Computed values

Al4Ga3P6Sb (space group R3m) / PET-MAD-S 1.6 (machine-learned potential) / lowest q = 0 optical phonon frequency ν_opt (minus sign if imaginary): 37.24 cm⁻¹ / directionally averaged lattice thermal conductivity κL at 300 K: 28.21 W/mK / lattice thermal conductivity perpendicular to the c axis at 300 K: 35.51 W/mK / lattice thermal conductivity parallel to c (300 K): 13.62 W/mK / isotopically pure lattice thermal conductivity κ_pure at 300 K, averaged over x, y and z: 28.76 W/mK
InZnAgTa (space group P4mm) / PBEsol / lowest q = 0 optical phonon frequency ν_opt (minus sign if imaginary): 77.21 cm⁻¹